Simulation summary

[DFT-PBE] zinc-blende InSb(110) surface, 4.6 Å slab: electron affinity = 3.7 eV; vs measured: electron affinity 4.59 eV (single crystal, (110) face, photoelectric threshold minus gap)
[rev-vdW-DF2] ordered Si0.5Ge0.5(001) surface [No. 62], slab thickness 10.3 Å, H-passivated: electron affinity = 3.8 eV
[PBE+D3(BJ)] Sb2Te3 [R-3m], sheet, 2 layers: electron affinity = 4.2 eV
[DFT (LDA)] InSbTe3 [R3m], sheet, 1 layer (remark: doubtful): electron affinity = 5.2 eV
[DFT-PBE] AgAlS2 [P3m1], (11-20) surface, 5.2 Å film: electron affinity = 4.7 eV
[PBE+D3(BJ)] ordered GaTe0.5Se0.5 [No. 8], 2D sheet, 2 monolayers (remark: doubtful): electron affinity = 4.2 eV
[DFT-PBEsol] GaSe, neutral selenium vacancy in a sheet, 36-site supercell: electron affinity = 4.6 eV
[vdW-DF-cx] tetragonal ZrO2(100) surface, 5.4 Å slab: electron affinity = 2.4 eV; vs measured: ZrO2 (phase not stated): electron affinity 2.5 eV
[DFT-PBE] In2NP(11-20) surface [No. 156], 5.8 Å slab: electron affinity = 4.6 eV
[DFT-PBEsol] vacancy-ordered double perovskite Rb2SnBr6(111) surface, 18.4 Å slab: electron affinity = 5.0 eV
[DFT-PBEsol] α-PtO2 [No. 164], 2D sheet, 2 monolayers: electron affinity = 5.4 eV
[DFT (LDA)] ScGaN2 [P3m1], (11-20) surface, 10.2 Å film: electron affinity = 2.8 eV
[HSE06@PBE] ordered Hf0.5Zr0.5O2(100) surface [No. 119], 8.0 Å slab: electron affinity = 2.1 eV
[DFT-PBEsol] ordered Sc0.8Al0.2N(110) surface [No. 139], 8.8 Å slab: electron affinity = 3.3 eV
[RPBE+D3] SnSSe [No. 12], 2D sheet, 3 monolayers: electron affinity = 5.1 eV
[DFT-PBEsol] KMo3Te3 [P63/m], (0001) surface, 4.6 Å film: electron affinity = 4.5 eV
[DFT-PBE] BiNbTe4(100) surface [No. 31], 5.7 Å slab: electron affinity = 4.3 eV
[DFT-PBE] alpha-cristobalite-like CO2(001) surface, 16.9 Å slab: electron affinity = 3.5 eV
[HSE06@PBE] Na2Be2O3(001) surface [No. 14], 4.9 Å slab: electron affinity = 1.5 eV
[DFT-PBE] ordered InP0.5As0.5(11-20) surface [No. 156], 8.4 Å slab: electron affinity = 3.9 eV
[DFT-PBEsol] Ba2PCl(11-20) surface [No. 166], 6.9 Å slab: electron affinity = 2.4 eV
[DFT-PBE] ordered Ga0.2Al0.8P(11-20) surface [No. 160], 7.8 Å slab: electron affinity = 4.3 eV
[DFT (r2SCAN)] Ta2O5 [Pmmn], (010) surface, 6.6 Å film: electron affinity = 3.5 eV; vs measured: Ta2O5 (phase not stated): electron affinity 3.2 eV
[DFT-PBE] HfS3, sheet: electron affinity = 4.8 eV